DFT results

| crystal | system | method | remark | result |
|---|---|---|---|---|
| indium-doped SiGe (F-43m) with a dopant concentration of 7.3×10²⁰ atoms/cm³ (3.12% of the germanium replaced) | ordered alloy, neutral dopants in a periodic supercell, undoped r2SCAN lattice parameters, without SOC | LAK on r²SCAN geometries | the same calculation in HSE06 missed its lab check | conductivity effective mass of the undoped host with the same number of holes in the rigid-band model 0.334 m_e; bare plasma energy for the same number of holes in the rigid bands of the undoped host 1.74 eV |
| substitutionally doped 2H-MoSe$_2$ (P63/mmc, Re on Mo, site fraction 12.5%, N_Re = 2.0×10²¹ cm⁻³) | ordered uncharged dopants in a bulk layered crystal, r2SCAN+rVV10-optimized lattice of the undoped material, spin-orbit effects ignored | LAK on r²SCAN+rVV10 geometries | the same calculation in HSE06 missed its lab check; the sampled k-points may miss some valleys | Drude effective mass of the pure host with as many conduction electrons on a homogeneous positive background 0.786 m_e; unscreened plasma energy ħω_p of the undoped host at the same electron density in jellium 1.88 eV |
| indium-doped SiGe (F-43m) with a dopant concentration of 2.2×10²⁰ atoms/cm³ (0.926% of the silicon replaced) | ordered alloy, neutral dopants in a periodic supercell, undoped r2SCAN lattice parameters, without SOC | DFT-r2SCAN | the same calculation in HSE06 missed its lab check | conductivity effective mass of the undoped host with the same number of holes in the rigid-band model 0.288 m_e; bare plasma energy for the same number of holes in the rigid bands of the undoped host 1.02 eV |
| substitutionally doped 2H-WS$_2$ (P63/mmc, Nb on W, site fraction 12.5%, N_Nb = 2.3×10²¹ cm⁻³) | ordered uncharged dopants in a bulk layered crystal, r2SCAN+rVV10-optimized lattice of the undoped material, spin-orbit effects ignored | TASK on r²SCAN+rVV10 geometries | the same calculation in HSE06 missed its lab check | conductivity effective mass of the undoped host with the same number of holes in the rigid-band model 0.829 m_e; bare plasma energy for the same number of holes in the rigid bands of the undoped host 1.96 eV |
| 3C-SiC (F-43m) with Te on 0.926% of the C sites (4.5×10²⁰ cm⁻³) | periodic array of neutral dopants, at the undoped r2SCAN lattice, no spin-orbit coupling | DFT-r2SCAN | the same calculation in HSE06 missed its lab check | rigid-band conductivity effective mass of the pure host at the same free-electron density 0.350 m_e; unscreened plasma frequency ħω_p (rigid-band model of the undoped host, same electron density) 1.88 eV |
| hexagonal 2H-WSe$_2$ (P63/mmc) with Se sites 2.08% occupied by As (6.7×10²⁰ dopants/cm³) | ordered uncharged dopants in a bulk layered crystal, r2SCAN+rVV10-optimized lattice of the undoped material, spin-orbit effects ignored | HSE06 on r²SCAN+rVV10 geometries | this method missed its lab check; the sampled k-points may miss some valleys | hole effective mass from the plasma frequency (undoped host in jellium, same p) 0.757 m_e; unscreened free-carrier plasma energy of the dopant-free host under p-type jellium doping to the same carrier concentration 1.11 eV |
| 2H-MoSe2 (P63/mmc) with Nb on 12.5% of the Mo sites (2.0×10²¹ cm⁻³) | bulk layered crystal, periodic array of neutral dopants, at the undoped r2SCAN+rVV10 lattice, no spin-orbit coupling | r²SCAN on r²SCAN+rVV10 geometries | the same calculation in HSE06 missed its lab check; the sampled k-points may miss some valleys | hole effective mass from the plasma frequency (undoped host in jellium, same p) 1.07 m_e; unscreened free-carrier plasma energy of the dopant-free host under p-type jellium doping to the same carrier concentration 1.61 eV |
| gallium-doped SiGe (F-43m) with a dopant concentration of 2.2×10²⁰ atoms/cm³ (0.926% of the silicon replaced) | ordered alloy, neutral dopants in a periodic supercell, undoped r2SCAN lattice parameters, without SOC | TASK on r²SCAN geometries | the same calculation in HSE06 missed its lab check | conductivity effective mass of the undoped host with the same number of holes in the rigid-band model 0.264 m_e; bare plasma energy for the same number of holes in the rigid bands of the undoped host 1.07 eV |
| hexagonal 2H-WSe$_2$ (P63/mmc) with W sites 3.12% occupied by Ta (5.0×10²⁰ dopants/cm³) | ordered uncharged dopants in a bulk layered crystal, r2SCAN+rVV10-optimized lattice of the undoped material, spin-orbit effects ignored | r²SCAN on r²SCAN+rVV10 geometries | the same calculation in HSE06 missed its lab check; the sampled k-points may miss some valleys | hole effective mass from the plasma frequency (undoped host in jellium, same p) 0.889 m_e; unscreened free-carrier plasma energy of the dopant-free host under p-type jellium doping to the same carrier concentration 0.884 eV |
| bismuth-doped SiGe (F-43m) with a dopant concentration of 7.3×10²⁰ atoms/cm³ (3.12% of the silicon replaced) | ordered alloy, neutral dopants in a periodic supercell, undoped r2SCAN lattice parameters, without SOC | DFT-r2SCAN | the same calculation in HSE06 missed its lab check | rigid-band conductivity effective mass of the pure host at the same free-electron density 0.370 m_e; unscreened plasma frequency ħω_p (rigid-band model of the undoped host, same electron density) 1.65 eV |
| hexagonal 2H-MoSe$_2$ (P63/mmc) with Se sites 1.56% occupied by P (5.0×10²⁰ dopants/cm³) | ordered uncharged dopants in a bulk layered crystal, r2SCAN+rVV10-optimized lattice of the undoped material, spin-orbit effects ignored | LAK on r²SCAN+rVV10 geometries | the same calculation in HSE06 missed its lab check | conductivity effective mass of the undoped host with the same number of holes in the rigid-band model 0.987 m_e; bare plasma energy for the same number of holes in the rigid bands of the undoped host 0.840 eV |
| P-doped 4H-SiC (P6₃mc, 1.56% of C sites substituted, 7.6×10²⁰ cm⁻³) | periodic supercell, dopant charge state q = 0, h site next to 4 Si, undoped r2SCAN cell parameters, site point group 3m, SOC not included | TASK on r²SCAN geometries | the same calculation in HSE06 missed its lab check; another form is close in energy, and other methods may prefer it | rigid-band conductivity effective mass of the pure host at the same free-electron density 0.407 m_e; unscreened plasma frequency ħω_p (rigid-band model of the undoped host, same electron density) 1.60 eV |